We ran DFT (r2SCAN) on Fe13Ga3 in Amm2 and found that its total magnetic moment per atom is 2.1 μB/atom.